First-principles data

Formula & Symmetry & Theory & Result & expt. \\
\hline
Cs2AlBS4 & P2/c & r²SCAN+rVV10 & calculated density 3.20 g/cm³; cohesive energy Ec 4.25 eV atom⁻¹ & - \\
LiSrAl3N4 & P-1 & DFT-r2SCAN & calculated density 3.72 g/cm³; decomposition energy (negative if stable) -16 meV atom⁻¹; cohesive energy Ec 5.07 eV atom⁻¹ & density = 3.67 g/cm³ (Eu2+-activated phosphor) \\
Mg2AuAl3 & R-3m & DFT-r2SCAN & calculated density 5.04 g/cm³; decomposition energy (negative if stable) 72 meV atom⁻¹; cohesive energy Ec 3.14 eV atom⁻¹; total density of states (TDOS) at EF 0.38 per eV per atom & - \\
Hg2SCN & C2/m & optB88-vdW & calculated density 6.75 g/cm³ & - \\